Computed values

According to r2SCAN, a (102) slab of Ni3P3Zr2 (Pnma) (spin-unpolarized) has an E_vac − EF of 3.9 eV.

At the r2SCAN level, a (10-11) slab of Cu2Hf3Os (P-3m1) shows an E_vac − EF of 3.5 eV.

At the r2SCAN level, the (001) surface of HfNb2C2 (Immm) shows an E_vac − EF of 2.8 eV.

According to r2SCAN, a (130) slab of AlN2Zr4 (Cmcm) has an E_vac − EF of 3.6 eV.

At the r2SCAN level, a (110) slab of Co2SiTi (Fm-3m) shows an E_vac − EF of 4.4 eV.

At the r2SCAN level, a (11-1) slab of O2V(M1) (P21/c) shows an E_vac − EF of 5.8 eV. In experiments on VO2 (P21/c), the work function is 4.81 eV.

At the r2SCAN level, a (101) slab of AlCaPt (Pnma) shows an E_vac − EF of 2.8 eV.

According to r2SCAN, the (01-18) surface of Sc4ZrO (R-3m) has an E_vac − EF of 3.4 eV.

At the r2SCAN level, the (110) surface of HfTiSb (I4/mmm) shows an E_vac − EF of 3.3 eV.

At the r2SCAN level, the (211) surface of TiCr2 (Fd-3m) (no spin) shows an E_vac − EF of 3.9 eV.

According to r2SCAN, a (101) slab of LaPt2Si2 (P4/nmm) has an E_vac − EF of 3.0 eV.

At the r2SCAN level, a (001) slab of Ru2Si2Y (I4/mmm) shows an E_vac − EF of 2.4 eV.

According to PBEsol, a (110) slab of NpPd7 (Fm-3m) has an E_vac − EF of 4.4 eV.

According to r2SCAN, the (100) surface of Fe2Be (I4/mcm) has an E_vac − EF of 4.3 eV.

According to r2SCAN, a (103) slab of Ge2W (Pnma) has an E_vac − EF of 4.6 eV.

At the r2SCAN level, a (20-1) slab of Co4Fe5Ge (C2/m) shows an E_vac − EF of 4.3 eV.

According to r2SCAN, the (01-11) surface of Cu2Zn (P-3m1) has an E_vac − EF of 4.8 eV.

According to r2SCAN, a (3-1-21) slab of Fe8Mn (R-3) has an E_vac − EF of 4.0 eV.

At the r2SCAN level, a (111) slab of CuSi2Y (C2/m) shows an E_vac − EF of 3.8 eV.

At the r2SCAN level, a (10-12) slab of S3Sc4Tl (P63/mmc) shows an E_vac − EF of 3.4 eV.

At the r2SCAN level, a (110) slab of AlOZr3 (Pm-3m) shows an E_vac − EF of 3.2 eV.

According to r2SCAN, the (112) surface of ZrCoSi (Pnma) has an E_vac − EF of 4.0 eV.

According to r2SCAN, the (001) surface of SrNi5As3 (Cmcm) (no spin) has an E_vac − EF of 2.8 eV.

According to r2SCAN, a (110) slab of Mg2SnZr (P4/mmm) has an E_vac − EF of 3.5 eV.